DFT results

1. Mo3ZrS7Te (P3m1): DFT (LDA) density of states within about 0.4 eV of the Fermi energy 0.185 states/eV per atom